DFT results

When Al1 La4 Mg1 Zn2 (No. 166) is calculated with r2SCAN, the Fermi-level density of states is 1.08 per eV per atom. When Be1 Mg1 Te2 (No. 31) is calculated with r2SCAN+rVV10, the shear modulus is 22.5 GPa, the tensile modulus is 58.2 GPa, the lateral contraction ratio ν is 0.30, the mass density is 4.36 g/cm3, the bulk modulus B is 47.2 GPa and the universal anisotropy is 0.66. When Hf1 Mg1 Ni2 (No. 225) is calculated with r2SCAN, the enthalpy of formation is -0.33 eV per atom. We ran r2SCAN on Co1 Ru1 Ti1 Zn1 (No. 216) and found that its electron occupation of the 3d subshell per zinc atom is 9.9 and its centroid of the occupied Zn 3d PDOS (E$_{F}$ = 0) is -6.84 eV.